Within HSE06 on r2SCAN geometries, an In atom (bonded to 5 O; 3.19 Å from the defect) at an O vacancy holding one H (charge -1; as H on metal; the missing O was bonded to 2 In and 1 Ga; nearest metals Ga at 1.7 Å, In at 2.1 Å, Zn at 2.7 Å, In at 3.4 Å and Zn at 3.5 Å) in amorphous phase of In-Ga-Zn-O with 4:2:3 cation stoichiometry (remark: such values missed their lab check, which had only other elements; a learned potential made the glass; it may ionize in a larger cell; metals trap two of the electrons, and in HSE06 such forms are almost never as stable as charge +1; includes a lasting rearrangement of the glass) is found to have a ¹¹⁵In NMR quadrupolar coupling parameter C_Q of 231 MHz.